[HSEsol] N3 Zr4 (I4/mmm), (100) facet, slab thickness = 9.1 Å: computed band gap = 0.00 eV
[DFT (LDA)] Cs1 H2 Pd1 Rb1 (Cmcm): computed band gap = 1.18 eV
[hybrid DFT (HSE06)] K2PdSe2 (Cmc21): computed band gap = 2.00 eV
[r2SCAN+D3(BJ)-ATM] SrCaO2 (P4/mmm), (110) surface, 17.4 Å film: computed band gap = 3.02 eV